Simulation summary

PBEsol predicts that the Fe₅MnNi₆(100) surface (C2/m) (6.1 Å thick film) has a workfunction of 5.03 eV.

LDA predicts that the CoPPd(100) surface (P4/nmm) (5.3 Å thick film) has a workfunction of 5.17 eV.

r2SCAN+SOC predicts that the NbRu₃TaTi(110) surface (P4mm) (6.5 Å thick film) has a workfunction of 4.55 eV.

PBEsol predicts that the (100) surface of Pd2AuIn2 (P4/mbm) (7.4 Å film) has a workfunction of 4.52 eV.

r2SCAN+rVV10 gives the (001) surface of SrNi4P2 (P42/mnm) (7.0 Å film) a workfunction of 3.58 eV.

LDA gives the Ag₃Au₂In₂(100) surface (C2/m) (9.6 Å thick film) a workfunction of 4.48 eV.

HISS gives the NTi₃Zn₂(001) surface (P4₁32) (6.8 Å thick film) a workfunction of 3.72 eV.

HSE06 predicts that the CMg₂Rh₆(111) surface (Fm3̄m) (13.6 Å thick film) has a workfunction of 4.57 eV.

r²SCAN predicts that the NiO₃Tl(100) surface (Pnma) (10.6 Å thick film) has a workfunction of 6.14 eV.

HSE12s gives the CSnTaZr(112̄0) surface (P3̄m1) (8.2 Å thick film) a workfunction of 3.75 eV.

HSE06 gives the Mo₄RhV₅(101) surface (P4/mmm) (5.9 Å thick film) a workfunction of 3.62 eV.

SCAN+rVV10 gives the AuTaW(100) surface (P4/nmm) (6.6 Å thick film) a workfunction of 4.34 eV.